Compound; Symmetry; Case; Theory; Remark; Result
As₂TeSeBr₂; Pm; -; HSE06+D3; -; volume 28.5 A^3/atom
Ru2CuAl6; C2/m; -; SCAN; -; N(E) within ~0.2 eV of EF 0.189 states/eV per atom
MgCd₃Hg₂Te₆; C2; -; WC; doubtful: it includes the strain energy of another functional's geometry; heat of formation -0.34 eV/atom
CsAuZnSe₂; Cmme; -; HSE06; -; calculated E_gap 2.73 eV
Ti₄AuAsC₂; P6̄m2; constrained to the Ti₄AuAsN₂ lattice; MS1; -; N(E) within ~0.2 eV of EF 0.661 states/eV per atom
C₁₂H₁₀O₂; P2₁/c; -; r2SCAN+D3(BJ); -; heat of formation -0.01 eV/atom
IrRhPt4Al8; P2/m; -; r2SCAN; -; "cell parameter a 7.277 Å; lattice parameter b 4.222 Å; c 7.309 Å; crystal density 10.13 g/cc; average nearest-neighbour interatomic distance 2.535 Å; conventional-cell β 109.5 °"
ordered Hf₀.₅Ti₀.₅O₂; Pm; -; HSEsol; -; volume 10.0 A^3/atom